DFT results

rock-salt SrSe [Fm-3m], (110) surface, ending in SrSe over SrSe by r2SCAN+rVV10 => change in distance of the outermost Sr atoms from the slab midplane on relaxation -0.16 Å, change in distance of the outermost Se atoms from the slab midplane on relaxation 0.00 Å
SrZr6O2F22 [P63mc], F vacancy, site 2a at 0 0 0.31, in the growth that favours it most by r2SCAN with HSE06 band edges (remark: The perfect crystal gains by a distortion that a defect or a carrier set off in another calculation, so it is probably unstable at 0 K, and these numbers are for the undistorted form; Its formation energy is below zero at every Fermi level, so either the crystal takes up this defect in bulk, or a competing phase that would limit it isn't listed) => ΔEf(q = +1) with the Fermi energy at the VBM -5.89 eV, ΔEf(q = 0) with the Fermi energy at the VBM -0.36 eV, ΔEf(q = -1) with the Fermi energy at the VBM 6.34 eV
orthorhombic Sr3CaO4(201) slab [#65], Sr3CaO4 termination above Sr3CaO4, from the bulk band edges by HSE => electron affinity (EA) -0.18 eV
rhombohedral ZnGaAsS [#160], vacant Zn site by HSE (remark: further charges may be stable) => (−/2−) level relative to the valence band maximum 0.53 eV, (−/2−) level's depth below the conduction band minimum 1.39 eV
cubic ZnBe3Te4 [#215], Zn-on-Be antisite, growth conditions most conducive to defect formation by r2SCAN with HSE06 band edges => formation energy for EF in the middle of the band gap 0.04 eV
orthorhombic MgSn2O3 [#62], interstitial Sn, growth conditions most conducive to defect formation by r2SCAN with HSE06 band edges (remark: further charges may be stable) => formation energy for EF in the middle of the band gap 4.34 eV
Hf3Si2 [P4/mbm], (201) surface, ending in Si over Hf by r²SCAN => work function 4.21 eV
BaV2TeO8 [P21/c], interstitial H by r2SCAN with HSE06 band edges => number of unpaired electrons per defect of charge +1 0.00, number of unpaired electrons per defect of charge 0 1, number of unpaired electrons per defect of charge -1 0.00
orthorhombic Cu2HgSiSe2S2 [#42], vacant Se site by r2SCAN with HSE06 band edges => (2+/0) level relative to the valence band maximum 0.06 eV, (2+/0) level's depth below the conduction band minimum 1.26 eV
orthorhombic LiZn(CO3)(OH) [#31], (010) facet, O termination above Zn, from the bulk band edges by HSE => ionization potential (IP) 8.10 eV
antiferroelectric NaCN(010) slab [#59], NaCN termination above NaCN by r²SCAN => surface formation energy 0.15 J/m2
MgCdTe2 [Pmn21], Cd on Te's site by DD-RSH-CAM (remark: further charges may be stable) => (2+/0) level relative to the valence band maximum 1.62 eV, (2+/0) level's depth below the conduction band minimum 1.28 eV, acceptor ionization energy (0/−) 2.39 eV, (0/−) level's depth below the conduction band minimum 0.52 eV
tetragonal In2GeSe [#122], interstitial Ge by HSE (remark: further charges may be stable) => (2+/+) level relative to the valence band maximum 0.48 eV, (2+/+) level's depth below the conduction band minimum 0.01 eV, (+/0) level relative to the valence band maximum 0.49 eV, donor ionization energy (+/0) 0.00 eV
kesterite Cu2BeSnSe4, vacant Cu site, 2a site at (0, 0, 0) by DD-RSH-CAM => acceptor ionization energy (0/−) 0.06 eV, (0/−) level's depth below the conduction band minimum 1.48 eV
ZnTe, Ga diffusing interstitially, +1 charge state by r²SCAN => 3D migration energy barrier Em 1.16 eV
trigonal GeAs4Te7(0001) slab [#164], Te termination above As, Te and As, from the bulk band edges by r2SCAN+rVV10 => ionization potential (IP) 4.73 eV
orthorhombic PtGe2 [#58], Ge diffusing interstitially, path: the easiest that leads in all three directions by r2SCAN on a learned potential's paths => Em (3D) 0.41 eV
trirutile-type Bi2MgO6, Sn replacing Bi, host decomposition products as atomic reservoirs by r2SCAN with HSE06 band edges (remark: further charges may be stable) => ΔEf(q = +1) with the Fermi energy at the VBM 2.13 eV, ΔEf(q = 0) with the Fermi energy at the VBM 1.72 eV, ΔEf(q = -1) with the Fermi energy at the VBM 2.23 eV
monoclinic MnHP2O7(001) slab [#14], Mn termination above HO4 by r2SCAN+U => depth of empty surface states below the conduction band minimum 0.19 eV, directionally averaged tensile surface stress 0.6 N/m
Na2HgO2 [I4/mmm], Na vacancy by r2SCAN with HSE06 band edges (remark: further charges may be stable) => acceptor ionization energy (0/−) 0.88 eV, (0/−) level's depth below the conduction band minimum 2.07 eV
tetragonal SrHfO3, Li replacing Sr, growth conditions most conducive to defect formation by r2SCAN with HSE06 band edges (remark: The perfect crystal gains by a distortion that a defect or a carrier set off in another calculation, so it is probably unstable at 0 K, and these numbers are for the undistorted form) => formation energy for EF in the middle of the band gap 0.19 eV
monoclinic CaGeSiO5 [#15], La replacing Ca, growth conditions most conducive to defect formation by r2SCAN with HSE06 band edges => ΔEf(q = +1) with the Fermi energy at the VBM -2.71 eV, ΔEf(q = -1) with the Fermi energy at the VBM 7.71 eV
tetragonal Ba2InMoO6(101) slab [#139], a half layer of In termination above BaO3 by r2SCAN+U => magnetization integrated within the sphere around each topmost Mo atom 0.00 Bohr magnetons
hexagonal NbSi2, dilute B replacing Si by r²SCAN => solution energy at the solubility limit 2.00 eV, volume change ΔV -5.6 Å³ per solute atom
La2GeAt2 [P-3m1] by r2SCAN+rVV10 => La–Ge nearest-neighbor distance 3.08 Å, La–At nearest-neighbor distance 3.39 Å
TbBi2O4Br [P4/mmm], (001) surface, ending in half a plane of Br over Bi, from the bulk band edges by HSE (remark: 4f levels left out) => electron affinity (EA) 5.12 eV
hexagonal CuSCN [#186], Mg replacing Cu, host decomposition products as atomic reservoirs by r2SCAN with HSE06 band edges (remark: further charges may be stable) => ΔEf(q = +1) with the Fermi energy at the VBM 0.45 eV, ΔEf(q = -1) with the Fermi energy at the VBM 3.00 eV
rhombohedral In6MoO12 [#148], Mn replacing In, growth conditions most conducive to defect formation by r2SCAN with HSE06 band edges (remark: further charges may be stable) => formation energy for EF in the middle of the band gap -0.12 eV
bulk Janus 3R-MoSeS, vacant Se site by DD-RSH-CAM => acceptor ionization energy (0/−) 0.65 eV, (0/−) level's depth below the conduction band minimum 0.69 eV, (−/2−) level relative to the valence band maximum 1.08 eV, (−/2−) level's depth below the conduction band minimum 0.27 eV
thortveitite-type Mg2As2O7 [C2/m], (010) surface, ending in Mg over 2 O, from the bulk band edges by r²SCAN => ionization potential (IP) 7.65 eV
Bi2O2(TeO3) [Aem2], interstitial O by HSE (remark: further charges may be stable) => (0/2−) level relative to the valence band maximum 2.02 eV, (0/2−) level's depth below the conduction band minimum 1.12 eV
ZnTa2O6 [P42/mnm], O vacancy, site 4f at 0.31 0.31 0, in the growth that favours it most by r2SCAN with HSE06 band edges (remark: further charges may be stable) => ΔEf(q = +2) with the Fermi energy at the VBM -4.39 eV, ΔEf(q = +1) with the Fermi energy at the VBM -0.65 eV, ΔEf(q = 0) with the Fermi energy at the VBM 2.30 eV